Si(100)-(2×1) with 0.5 ML OH and 0.5 ML H (one of each on every dimer, OH all on one side of the row), band of the rock of CH3 bonded to C (mixed with the N-C stretch of CH2 bonded to C and N; the 2nd highest in wavenumber of 3 such; 3 modes per cell) at the reacting site after the step O-H* + Hf(NEtMe)4 → O-Hf(NEtMe)3* + HNEtMe, cell area 1.2 nm² by r2SCAN+rVV10 (remark: the product may have lower forms) -> harmonic vibrational frequency of the band's lowest mode 882 cm-1, harmonic vibrational frequency of the band's highest mode 903 cm-1, harmonic vibrational frequency for an electric field normal to the surface 898 cm-1, harmonic IR band position for light polarized parallel to the surface 888 cm-1